First-principles data

Compound, Case, Theory, Remark, "Core-level Ir 4f7/2 binding-energy shift (relative to Ir bonded to 9 C in gaseous Ir(EtCp)(cod), after adding the adsorbate-free surface's work function) [eV]", "Initial-state part of the Ir 4f7/2 shift (relative to Ir bonded to 9 C in gaseous Ir(EtCp)(cod), after adding the adsorbate-free surface's work function) [eV]", "Final-state (screening) part of the Ir 4f7/2 shift (relative to Ir bonded to 9 C in gaseous Ir(EtCp)(cod), after adding the adsorbate-free surface's work function) [eV]"
"Ir(111)-(2×2)-O (θ = 1/4, fcc sites)", "Ir atom (bonded to 9 C) of intact adsorbed (1,5-cyclooctadiene)(ethylcyclopentadienyl)iridium, coverage 0.98 per nm²", r2SCAN ΔSCF on r2SCAN+rVV10 geometries, not checked against measurements; less sure for a transition metal in a compound, 0.76, 2.32, -1.56